HSE06 ΔSCF on r²SCAN+rVV10 geometries gives a B atom (bonded to 3 H, and to O of the surface) of intact adsorbed BH3 on α-cristobalite SiO2(101) with 4.9 single silanols per nm² (coverage 0.61 per nm²) (remark: not checked against measurements) a core-level B 1s binding-energy shift (relative to B bonded to 3 H in gaseous BH3) of -2.92 eV.
transition-state theory on RPBE with rev-vdW-DF2's prefactor gives isolated Ag_ad on θ-TaN(0001) (clean, Ta termination) (remark: the same calculation in r2SCAN+rVV10 missed its lab check on barriers; only a scale, as the barrier is under 3 kT) a rate per path of hopping in the easiest direction (250 °C) of 1.1e+11 s⁻¹ and a rate per path of hopping in the easiest direction (400 °C) of 2e+11 s⁻¹.